Relaxed structures from a DFT study of WO2F adsorbed on Si-terminated tetragonal WSi2(112) precovered with 4.8 O per nm²

They can include metastable forms and reference structures, such as a clean host or a free molecule. Learned potentials proposed many of the starting structures, and made any amorphous part.

A slab (FO8Si60W25), relaxed in rev-vdW-DF2 with the first 48 atoms held:
94
Lattice="12.8777 0 0 -3.2607 9.6582 0 0 0 25" pbc="T T F"
Si 3.079 3.092 6
Si 9.518 3.092 6
Si -0.154 6.311 6
Si 6.285 6.311 6
Si 3.051 9.531 6
Si 9.49 9.531 6
Si 5.51 2.3 6.67
Si 11.949 2.3 6.67
Si 2.276 5.519 6.67
Si 8.715 5.519 6.67
Si -0.957 8.739 6.67
Si 5.482 8.739 6.67
W 1.479 1.485 7.322
W 7.918 1.485 7.322
W 4.685 4.705 7.322
W 11.124 4.705 7.322
W 1.451 7.924 7.322
W 7.89 7.924 7.322
Si 3.887 0.671 7.973
Si 10.326 0.671 7.973
Si 0.654 3.89 7.973
Si 7.093 3.89 7.973
Si 3.86 7.109 7.973
Si 10.299 7.109 7.973
Si 3.085 3.098 8.643
Si 9.524 3.098 8.643
Si -0.148 6.317 8.643
Si 6.29 6.317 8.643
Si 3.057 9.537 8.643
Si 9.496 9.537 8.643
W 5.493 2.283 9.294
W 11.932 2.283 9.294
W 2.26 5.503 9.294
W 8.699 5.503 9.294
W -0.973 8.722 9.294
W 5.465 8.722 9.294
Si 1.462 1.468 9.946
Si 7.901 1.468 9.946
Si 4.668 4.688 9.946
Si 11.107 4.688 9.946
Si 1.435 7.907 9.946
Si 7.874 7.907 9.946
Si 3.893 0.676 10.616
Si 10.332 0.676 10.616
Si 0.66 3.896 10.616
Si 7.099 3.896 10.616
Si 3.866 7.115 10.616
Si 10.304 7.115 10.616
W 3.043 9.512 11.235
W 3.075 3.09 11.299
W 9.512 3.113 11.3
W -0.164 6.311 11.283
W 6.289 6.31 11.31
W 9.497 9.537 11.281
Si 2.274 5.485 11.882
Si 5.432 8.712 11.879
Si 11.896 2.287 11.96
Si -0.977 8.742 11.974
Si 5.503 2.194 12.07
Si 8.675 5.481 12.066
Si 1.484 1.455 12.527
Si 4.697 4.707 12.534
Si 7.855 7.958 12.516
Si 7.943 1.517 12.587
Si 11.107 4.744 12.626
Si 1.454 7.927 12.591
W 10.322 0.647 13.121
W 3.899 0.642 13.248
W 7.061 3.849 13.198
W 0.66 3.9 13.208
W 3.898 7.104 13.241
W 10.287 7.223 13.2
Si -0.257 6.273 13.882
Si 2.832 2.893 13.956
Si 6.12 6.046 14.106
Si 9.158 9.351 14.089
Si 2.097 5.723 14.333
Si 5.338 9.005 14.348
Si -0.764 2.268 14.511
Si 9.141 3.383 14.457
Si 2.791 8.934 14.623
Si 8.793 5.964 14.7
Si -0.913 8.519 14.673
O 10.371 2.235 14.805
Si 5.469 2.98 14.913
O 3.931 3.71 14.935
O 7.387 0.156 15.189
O -0.044 0.911 15.221
O 7.312 6.571 15.223
O 9.424 4.636 15.535
W 4.016 0.575 15.749
O 1.898 8.805 16.087
O 5.298 1.985 16.235
F 2.592 1.511 16.565

A slab (FO8Si60W25), relaxed in rev-vdW-DF2 with the first 48 atoms held:
94
Lattice="12.8777 0 0 -3.2607 9.6582 0 0 0 25" pbc="T T F"
Si 3.079 3.092 6
Si 9.518 3.092 6
Si -0.154 6.311 6
Si 6.285 6.311 6
Si 3.051 9.531 6
Si 9.49 9.531 6
Si 5.51 2.3 6.67
Si 11.949 2.3 6.67
Si 2.276 5.519 6.67
Si 8.715 5.519 6.67
Si -0.957 8.739 6.67
Si 5.482 8.739 6.67
W 1.479 1.485 7.322
W 7.918 1.485 7.322
W 4.685 4.705 7.322
W 11.124 4.705 7.322
W 1.451 7.924 7.322
W 7.89 7.924 7.322
Si 3.887 0.671 7.973
Si 10.326 0.671 7.973
Si 0.654 3.89 7.973
Si 7.093 3.89 7.973
Si 3.86 7.109 7.973
Si 10.299 7.109 7.973
Si 3.085 3.098 8.643
Si 9.524 3.098 8.643
Si -0.148 6.317 8.643
Si 6.29 6.317 8.643
Si 3.057 9.537 8.643
Si 9.496 9.537 8.643
W 5.493 2.283 9.294
W 11.932 2.283 9.294
W 2.26 5.503 9.294
W 8.699 5.503 9.294
W -0.973 8.722 9.294
W 5.465 8.722 9.294
Si 1.462 1.468 9.946
Si 7.901 1.468 9.946
Si 4.668 4.688 9.946
Si 11.107 4.688 9.946
Si 1.435 7.907 9.946
Si 7.874 7.907 9.946
Si 3.893 0.676 10.616
Si 10.332 0.676 10.616
Si 0.66 3.896 10.616
Si 7.099 3.896 10.616
Si 3.866 7.115 10.616
Si 10.304 7.115 10.616
W 3.071 3.114 11.279
W 9.51 3.097 11.284
W -0.131 6.298 11.301
W 6.27 6.308 11.265
W 3.063 9.542 11.286
W 9.472 9.509 11.348
Si 11.924 2.258 11.883
Si 8.688 5.494 11.943
Si -0.974 8.688 11.911
Si 5.491 8.727 11.871
Si 5.446 2.294 11.974
Si 2.249 5.482 12.068
Si 7.902 1.481 12.488
Si 11.13 4.71 12.526
Si 1.427 7.957 12.529
Si 1.522 1.515 12.578
Si 4.674 4.753 12.611
Si 7.852 7.793 12.675
W 3.883 0.647 13.121
W 10.35 0.693 13.247
W 0.61 3.84 13.166
W 7.091 3.895 13.176
W 10.343 7.09 13.209
W 3.875 7.241 13.2
Si 6.193 6.213 13.961
Si 9.157 2.759 14.095
Si -0.278 6.016 14.136
Si 9.316 9.339 14.109
Si 2.724 9.395 14.061
Si 11.9 2.397 14.347
Si -1.081 8.975 14.412
Si 5.681 2.333 14.536
Si 2.686 3.408 14.472
Si 5.468 8.78 14.459
Si 9.029 5.248 14.58
O 3.929 2.268 14.791
Si 2.43 6.032 14.761
O 0.949 0.295 15.088
O 6.388 0.944 15.216
O 9.889 3.87 15.152
O 0.918 6.585 15.233
W 7.825 7.808 15.39
O 2.981 4.651 15.551
O 8.521 6.121 15.914
O 6.126 8.509 15.974
F 8.516 8.507 17.025

A slab (FO8Si60W25), relaxed in rev-vdW-DF2 with the first 48 atoms held:
94
Lattice="12.8777 0 0 -3.2607 9.6582 0 0 0 25" pbc="T T F"
Si 3.079 3.092 6
Si 9.518 3.092 6
Si -0.154 6.311 6
Si 6.285 6.311 6
Si 3.051 9.531 6
Si 9.49 9.531 6
Si 5.51 2.3 6.67
Si 11.949 2.3 6.67
Si 2.276 5.519 6.67
Si 8.715 5.519 6.67
Si -0.957 8.739 6.67
Si 5.482 8.739 6.67
W 1.479 1.485 7.322
W 7.918 1.485 7.322
W 4.685 4.705 7.322
W 11.124 4.705 7.322
W 1.451 7.924 7.322
W 7.89 7.924 7.322
Si 3.887 0.671 7.973
Si 10.326 0.671 7.973
Si 0.654 3.89 7.973
Si 7.093 3.89 7.973
Si 3.86 7.109 7.973
Si 10.299 7.109 7.973
Si 3.085 3.098 8.643
Si 9.524 3.098 8.643
Si -0.148 6.317 8.643
Si 6.29 6.317 8.643
Si 3.057 9.537 8.643
Si 9.496 9.537 8.643
W 5.493 2.283 9.294
W 11.932 2.283 9.294
W 2.26 5.503 9.294
W 8.699 5.503 9.294
W -0.973 8.722 9.294
W 5.465 8.722 9.294
Si 1.462 1.468 9.946
Si 7.901 1.468 9.946
Si 4.668 4.688 9.946
Si 11.107 4.688 9.946
Si 1.435 7.907 9.946
Si 7.874 7.907 9.946
Si 3.893 0.676 10.616
Si 10.332 0.676 10.616
Si 0.66 3.896 10.616
Si 7.099 3.896 10.616
Si 3.866 7.115 10.616
Si 10.304 7.115 10.616
W 3.068 3.117 11.341
W 9.516 3.077 11.259
W -0.159 6.271 11.284
W 6.286 6.309 11.302
W 3.053 9.535 11.301
W 9.492 9.542 11.301
Si 8.707 5.473 11.865
Si -1.01 8.733 11.867
Si 5.449 8.747 11.895
Si 5.493 2.266 11.967
Si 11.958 2.276 11.954
Si 2.199 5.479 12.117
Si 4.656 4.717 12.544
Si 7.914 7.891 12.492
Si 1.531 1.517 12.65
Si 7.961 1.502 12.6
Si 11.089 4.693 12.626
Si 1.442 7.884 12.571
W 3.897 0.65 13.123
W 10.353 0.674 13.183
W 7.106 3.937 13.215
W 10.266 7.065 13.16
W 3.902 7.223 13.2
W 0.579 3.881 13.296
Si 9.501 3.046 13.891
Si 6 6.061 14.042
Si 9.302 9.101 14.065
Si 2.776 9.364 14.06
Si -0.561 8.402 14.218
Si 2.871 3.384 14.279
Si 8.709 5.545 14.435
Si 5.827 8.575 14.408
Si 12.062 1.773 14.545
Si 5.749 2.286 14.537
Si 0.244 6.216 14.528
O 4.01 2.172 14.767
Si 2.894 6.045 15.037
O 0.207 0.622 15.19
O 6.464 0.911 15.202
O -0.424 3.22 15.241
O 6.596 7.219 15.154
W 11.178 4.774 15.262
O 3.344 4.51 15.449
O 1.453 6.386 15.741
O 9.457 5.285 15.925
F -0.998 5.016 17.008

A slab (FO8Si60W25), relaxed in rev-vdW-DF2 with the first 48 atoms held:
94
Lattice="12.8777 0 0 -3.2607 9.6582 0 0 0 25" pbc="T T F"
Si 3.079 3.092 6
Si 9.518 3.092 6
Si -0.154 6.311 6
Si 6.285 6.311 6
Si 3.051 9.531 6
Si 9.49 9.531 6
Si 5.51 2.3 6.67
Si 11.949 2.3 6.67
Si 2.276 5.519 6.67
Si 8.715 5.519 6.67
Si -0.957 8.739 6.67
Si 5.482 8.739 6.67
W 1.479 1.485 7.322
W 7.918 1.485 7.322
W 4.685 4.705 7.322
W 11.124 4.705 7.322
W 1.451 7.924 7.322
W 7.89 7.924 7.322
Si 3.887 0.671 7.973
Si 10.326 0.671 7.973
Si 0.654 3.89 7.973
Si 7.093 3.89 7.973
Si 3.86 7.109 7.973
Si 10.299 7.109 7.973
Si 3.085 3.098 8.643
Si 9.524 3.098 8.643
Si -0.148 6.317 8.643
Si 6.29 6.317 8.643
Si 3.057 9.537 8.643
Si 9.496 9.537 8.643
W 5.493 2.283 9.294
W 11.932 2.283 9.294
W 2.26 5.503 9.294
W 8.699 5.503 9.294
W -0.973 8.722 9.294
W 5.465 8.722 9.294
Si 1.462 1.468 9.946
Si 7.901 1.468 9.946
Si 4.668 4.688 9.946
Si 11.107 4.688 9.946
Si 1.435 7.907 9.946
Si 7.874 7.907 9.946
Si 3.893 0.676 10.616
Si 10.332 0.676 10.616
Si 0.66 3.896 10.616
Si 7.099 3.896 10.616
Si 3.866 7.115 10.616
Si 10.304 7.115 10.616
W 9.51 3.093 11.226
W 3.086 3.105 11.323
W -0.148 6.31 11.301
W 6.278 6.314 11.306
W 3.059 9.538 11.291
W 9.479 9.518 11.277
Si 5.471 2.263 11.945
Si 11.88 2.3 11.94
Si -0.958 8.706 11.857
Si 8.71 5.442 11.961
Si 5.469 8.765 11.966
Si 2.247 5.486 12.052
Si 7.955 1.532 12.511
Si 11.138 4.683 12.534
Si 1.428 7.945 12.516
Si 1.482 1.477 12.621
Si 4.696 4.746 12.682
Si 7.862 7.936 12.736
W 0.626 3.847 13.149
W 3.862 0.64 13.155
W 7.081 3.826 13.211
W 10.359 7.128 13.232
W 3.86 7.221 13.214
W 10.327 0.766 13.25
Si 9.469 9.509 13.836
Si 6.23 6.454 13.872
Si -0.286 5.951 14.128
Si 2.745 9.35 14.067
Si -0.975 8.769 14.32
Si 2.748 3.42 14.374
Si 5.637 2.225 14.504
Si 8.986 5.522 14.516
Si -0.439 2.132 14.628
Si 8.902 2.767 14.638
Si 5.589 8.604 14.636
Si 2.364 5.989 14.723
O 3.909 2.221 14.816
O 7.268 5.459 14.834
O 6.363 0.882 15.24
O 9.637 4.183 15.238
O 0.871 6.558 15.251
O 2.992 4.636 15.508
W 10.28 0.771 15.757
O 11.89 1.831 16.18
O 8.884 1.905 16.155
F 7.939 8.967 16.582

A slab (O6Si60W24), relaxed in rev-vdW-DF2 with the first 48 atoms held:
90
Lattice="12.8777 0 0 -3.2607 9.6582 0 0 0 25" pbc="T T F"
Si 3.079 3.092 6
Si 9.518 3.092 6
Si -0.154 6.311 6
Si 6.285 6.311 6
Si 3.051 9.531 6
Si 9.49 9.531 6
Si 5.51 2.3 6.67
Si 11.949 2.3 6.67
Si 2.276 5.519 6.67
Si 8.715 5.519 6.67
Si -0.957 8.739 6.67
Si 5.482 8.739 6.67
W 1.479 1.485 7.322
W 7.918 1.485 7.322
W 4.685 4.705 7.322
W 11.124 4.705 7.322
W 1.451 7.924 7.322
W 7.89 7.924 7.322
Si 3.887 0.671 7.973
Si 10.326 0.671 7.973
Si 0.654 3.89 7.973
Si 7.093 3.89 7.973
Si 3.86 7.109 7.973
Si 10.299 7.109 7.973
Si 3.085 3.098 8.643
Si 9.524 3.098 8.643
Si -0.148 6.317 8.643
Si 6.29 6.317 8.643
Si 3.057 9.537 8.643
Si 9.496 9.537 8.643
W 5.493 2.283 9.294
W 11.932 2.283 9.294
W 2.26 5.503 9.294
W 8.699 5.503 9.294
W -0.973 8.722 9.294
W 5.465 8.722 9.294
Si 1.462 1.468 9.946
Si 7.901 1.468 9.946
Si 4.668 4.688 9.946
Si 11.107 4.688 9.946
Si 1.435 7.907 9.946
Si 7.874 7.907 9.946
Si 3.893 0.676 10.616
Si 10.332 0.676 10.616
Si 0.66 3.896 10.616
Si 7.099 3.896 10.616
Si 3.866 7.115 10.616
Si 10.304 7.115 10.616
W 3.072 3.092 11.303
W 9.516 3.108 11.301
W -0.168 6.304 11.289
W 6.29 6.305 11.307
W 3.047 9.515 11.32
W 9.492 9.542 11.291
Si 5.504 2.243 11.899
Si 2.274 5.473 11.888
Si 5.467 8.7 11.888
Si -0.992 8.752 11.874
Si 11.892 2.282 11.967
Si 8.674 5.487 12.042
Si 1.477 1.473 12.528
Si 7.856 7.955 12.531
Si 7.949 1.52 12.598
Si 4.671 4.721 12.551
Si 11.1 4.732 12.615
Si 1.407 7.865 12.641
W 10.314 0.639 13.14
W 3.918 0.684 13.211
W 0.66 3.905 13.215
W 7.061 3.85 13.164
W 3.918 7.115 13.224
W 10.302 7.221 13.205
Si -0.281 6.226 13.928
Si 2.775 2.822 14.085
Si 6.126 6.014 14.116
Si 2.83 9.339 14.051
Si 9.171 9.364 14.091
Si 2.106 5.802 14.336
Si -0.76 8.644 14.331
Si 5.272 2.647 14.417
Si 9.143 3.384 14.427
Si 5.293 9.002 14.408
Si -0.771 2.282 14.515
Si 8.772 5.947 14.679
O 10.367 2.237 14.808
O 7.271 0.191 15.177
O -0.038 0.931 15.228
O 3.946 3.399 15.19
O 7.307 6.572 15.231
O 9.413 4.628 15.522
